formula  space group  case  functional  remark  result
α-cristobalite SiO2(101) with 4.9 single silanols per nm²  -  band of the bend of OH bonded to Si (mixed with the bend of OH bonded to Ga; the lower in wavenumber of 2 such; 2 modes per cell) at the reacting site before the step Ga-O-H* + HfCl4 → Ga-O-HfCl3* + HCl (earlier: GaMe3 binds at O-H and loses Me as CH4, then H2O replaces the grafted group's Me with OH, releasing CH4 (twice)), 1.6 nm² cell  DFT-PBEsol  not checked against measurements; another conformer than in r2SCAN+rVV10; rough, from few k-points  in-plane IR intensity per cell (x + y) 39 km/mol
elemental silicon (Si)  Fd-3m  As interstitial at the perfect screw dislocation, Burgers vector 1/2⟨110⟩, line along ⟨110⟩, core structure: glide set, reconstructed with a double period, one defect per 15.4 Å of line  DFT-r2SCAN  -  nearest-neighbor distance of As at the dislocation core, charge state -1 2.33 Å; net atomic charge of As at the dislocation core from Löwdin population analysis, charge state -1 -0.25 e; separation between the most favourable binding site and the centre of the dislocation core in charge state -1 0.4 Å; excess Voronoi volume, in the undecorated dislocation core, of the lowest-energy site for defect charge -1 4.7 %